{"compound": "wurtzite AlN", "space_group": "P63mc", "system": "C on N's site next to Si on Al's site, charge +1, spin 1/2, about Cs symmetry, nucleus: Al with 4 N at 1.88 to 1.93 Å, 4.81 Å from the atom with the most spin", "method": "HSE06 hybrid DFT", "remark": "the isotropic part lacks core polarization", "smallest-magnitude principal value of the ²⁷Al hyperfine tensor [MHz]": 1.70, "principal ²⁷Al hyperfine coupling of second-largest magnitude [MHz]": 1.85, "largest-magnitude principal value of the ²⁷Al hyperfine tensor [MHz]": 6.42}
{"compound": "alpha-Al2O3", "space_group": "R-3c", "system": "La on Al's site next to interstitial Cu, charge 0, spin 1/2, about C1 symmetry, nucleus: Al with 5 O at 1.81 to 1.99 Å and 1 Cu at 2.17 Å, 2.17 Å from the atom with the most spin", "method": "HSE06 hybrid DFT", "remark": "this charge is never the stable one; the isotropic part lacks core polarization", "smallest-magnitude principal value of the ²⁷Al hyperfine tensor [MHz]": 523, "principal ²⁷Al hyperfine coupling of second-largest magnitude [MHz]": 523, "largest-magnitude principal value of the ²⁷Al hyperfine tensor [MHz]": 601}